r²SCAN predicts that the (101) surface of Ba8Bi4H2O (I4/mmm) has a surface energy of 0.5 J/m².
r²SCAN gives the (001) surface of β′-molybdic anhydride (remark: may be polar) a surface energy of 1.8 J/m².
r²SCAN gives the (010) surface of La2GeP (Cmcm) a surface energy of 0.7 J/m².
GGA-PBEsol predicts that the (21-31) surface of Y2Ni3Ir (R-3m) (no spin) has a surface energy of 1.9 J/m².
r²SCAN predicts that the (010) surface of monoclinic SrB₂S₄ (P2₁/c, #14) has a surface energy of 0.2 J/m².
r²SCAN predicts that the (101̄2) surface of hexagonal Zr₂Fe₃Si (P6₃/mmc, #194) has a surface energy of 2.4 J/m².
r²SCAN predicts that the (010) surface of orthorhombic Mg₅Se₄S (Cmc2₁, #36) has a surface energy of 0.5 J/m².
r2SCAN+rVV10 predicts that the (105) surface of Fe3Co7 (P4/mmm) has a surface energy of 2.9 J/m².